Calculated properties

Calculations on an Y_C center in 4H-SiC (4H, C k site, +3 charge state, off-center Y, resembling a vacancy–interstitial pair, free-carrier scattering neglected, defect concentration 1×10²⁰ cm⁻³) with PBEsol (partly with r2SCAN force constants) + T-matrix and Boltzmann transport (remark: the same calculation in r2SCAN missed its lab check on dopants that give free carriers; the defect's scattering is probably a little low; from a small supercell, whose images affect the defect strongly; sensitive to a small gap between the defect's levels) yield a lattice thermal conductivity at 300 K (perpendicular to c) of 113 W/(m K) and a lattice thermal conductivity at 300 K (along c) of 113 W/(m K).